| Compound | Case | Method | Remark | Energy relative to the start at s = 0.06 Å [meV per 8-atom cell] | Energy relative to the start at s = 0.11 Å [meV per 8-atom cell] | Energy relative to the start at s = 0.17 Å [meV per 8-atom cell] | Energy relative to the start at s = 0.25 Å [meV per 8-atom cell] | Energy relative to the start at s = 0.32 Å [meV per 8-atom cell] |
|---|---|---|---|---|---|---|---|---|
| monolayer of NbOBr2 isostructural with NbOI2 | at +1% biaxial strain, uniform polarization reversal at fixed lattice, s is the path length over all atoms | r2SCAN+rVV10 | not checked against measurements | 4.9 | 24.2 | 39.7 | 18.1 | 10.4 |